crystal & symmetry & functional & calculated band gap [eV] \\
\hline
CuZn10GaS12 & P31m & r2SCANh & 1.6 \\
GdCuMg2Mo6O16 & P3m1 & r2SCAN+U & 1.1 \\